According to r²SCAN, SrCu2SiS3Se (P1) (+0.8% biaxial strain in the (001) plane) has a lattice constant a of 6.007 Å, a b lattice parameter of 6.041 Å, a c-axis length of 6.183 Å, a crystallographic density D$_x$ of 4.032 g/cm^3, an average nearest-neighbour interatomic distance of 2.304 Å and a shortest Se–neighbor distance in the first coordination shell of 2.284 Å.
At the r²SCAN level, tetragonal Cu$_6$S$_2$Se (I4/mmm) shows an E$_{form}$ of -0.1 eV/atom.